Simulation summary

Crystal, Space group, Theory, Remark, Maximum zone-center phonon frequency (no LO-TO splitting) [cm⁻¹]
KAuO2, Cmcm, PBEsol, doubtful; without LO-TO splitting, 605